HSE06 run on KReO4 (space group I41/a) finished: computed band gap = 5.9 eV